First-principles data

r2SCAN+rVV10 run on hydrodresserite (BaAl2(CO3)2(OH)4·3H2O) finished: mean electron effective mass = 0.70 electron masses
DFT-r2SCAN run on YCu3Te3 [Pnnm] finished: mean electron effective mass = 0.53 electron masses
DFT-r2SCAN run on Li2AgPO4 [I-42m] finished: mean electron effective mass = 0.49 electron masses
r2SCAN+U run on brandtite Ca2Mn(AsO4)2·2H2O finished: mean electron effective mass = 0.47 electron masses
r2SCAN+rVV10 run on Cs2NaZrBr6 [Fm-3m] finished: mean electron effective mass = 3.30 electron masses
r2SCAN+rVV10 run on CsTm5Te8 [C2/m] finished: mean electron effective mass = 0.43 electron masses
r2SCAN+rVV10 run on TaCu3Po4 [P-43m] finished: mean electron effective mass = 0.85 electron masses
DFT-r2SCAN run on Ba2LaNbO6 [I4/m] finished: mean electron effective mass = 0.86 electron masses
r2SCAN+rVV10 run on C12H9Cl3N2Sn [P-1] finished: mean electron effective mass = 13.00 electron masses
r2SCAN+rVV10 run on C9H18Cl2N6OS [P-1] finished: mean electron effective mass = 3.80 electron masses
DFT-r2SCAN run on Na4ThW4O16 [I41/a] finished: mean electron effective mass = 6.10 electron masses
r2SCAN+rVV10 run on C10H10N2S6Zn [C2/c] finished: mean electron effective mass = 2.20 electron masses
DFT-r2SCAN run on Na3PtGa3O8 [R-3m] finished: mean electron effective mass = 0.94 electron masses
DFT-r2SCAN run on Sr3TiO5 [I4/mcm] finished: mean electron effective mass = 1.40 electron masses
r2SCAN+rVV10 run on BaPdTe [P63/mmc] finished: mean electron effective mass = 0.58 electron masses
r2SCAN+U run on CeCoO3 [Cmcm] finished: mean electron effective mass = 32.00 electron masses
r2SCAN+rVV10 run on Sm(OH)2Br [P21/m] finished: mean electron effective mass = 0.90 electron masses
r2SCAN+U run on InMoO4 [P21/c] finished: mean electron effective mass = 2.00 electron masses
DFT-r2SCAN run on Pb4HgF10 [R-3m] finished: mean electron effective mass = 1.60 electron masses
r2SCAN+rVV10 run on AgSnSbTe3 [P21/m] finished: mean electron effective mass = 0.28 electron masses
DFT-r2SCAN run on LiAlF4 [C2/c] finished: mean electron effective mass = 0.67 electron masses
DFT-r2SCAN run on kyanite-type Al2GeO5 finished: mean electron effective mass = 0.44 electron masses
r2SCAN+rVV10 run on TaIrSe4 [Cm] finished: mean electron effective mass = 0.58 electron masses
DFT-r2SCAN run on RbBaBiO4 [I4mm] finished: mean electron effective mass = 0.75 electron masses